Simulation summary

Formula, Symmetry, System, Method, Remark, Result
aluminium antimonide (AlSb), -, "substitutional Mn impurity at the Al site, defect conc. 1E20/cm3, q = -1, 5 unpaired e⁻, excl. free-carrier scattering", PBEsol (partly with r²SCAN force constants) + T-matrix and Boltzmann transport, the same calculation in r2SCAN missed its lab check on dopants that give free carriers; leaves out scattering by the defect's spin or reorientation, LTC at 300 K with the defect modelled solely by its mass difference ΔM 37.8 W/(m·K)
aluminium arsenide (AlAs), -, "substitutional Ta impurity at the Al site, [defect] = 1×10²⁰ cm⁻³, q = +2, ignoring scattering from mobile carriers", r²SCAN + T-matrix and Boltzmann transport, this method missed its lab check on dopants that give free carriers; the defect's scattering is probably a little low, "κ_L (300 K, boundary MFP 20 nm) 6.19 W/(m·K); κ_L (300 K, boundary MFP 100 nm) 11.3 W/(m·K); κ_L (300 K, boundary MFP 1000 nm) 17.2 W/(m·K)"
beta-gallia, "C2/m, monoclinic", "substitutional Cr impurity at the Ga site, Ga_oct site, q = +1, 2 unpaired electrons, phonon–free-carrier scattering neglected, directional average", HSE06 (partly with r²SCAN force constants) + T-matrix and Boltzmann transport, the same calculation in r2SCAN missed its lab check on dopants that give free carriers; the defect's scattering is probably a little low; leaves out scattering by the defect's spin or reorientation; the change in the bonds probably reaches beyond the atoms calculated, "κ_ph (T = 300 K, n_def = 1 × 10¹⁷ cm⁻³) 16.2 W/(m·K); k_L (300 K, defect conc. 1e18 cm⁻³) 16.2 W/(m·K); κ_lat(300 K) at a defect concentration of 1×10¹⁹ cm⁻³ 15.9 W/(m·K); lattice thermal conductivity κ_L (300 K, 1e20 defects/cm³) 14.1 W/(m·K); κ_lat(300 K) at a defect concentration of 1×10²¹ cm⁻³ 8.87 W/(m·K)"
monoclinic HfO2, P21/c, "interstitial P, charge +3, no free-carrier scattering, 1e20 defects/cm³, axes a < b < c", PBEsol (partly with r²SCAN force constants) + T-matrix and Boltzmann transport, the same calculation in r2SCAN missed its lab check on dopants that give free carriers; the defect's scattering is probably a little low; the host's anharmonic force constants fit less well than usual, lattice thermal conductivity along the a axis at 300 K 9.78 W/(m·K); lattice thermal conductivity along the b axis at 300 K 11.0 W/(m·K); lattice contribution to the thermal conductivity normal to both the a and b axes at 300 K 8.50 W/(m·K)